First-principles data

HfMgLu₂O₆ (R3) | r2SCAN meta-GGA | average volume per atom: 12.4 Å³/atom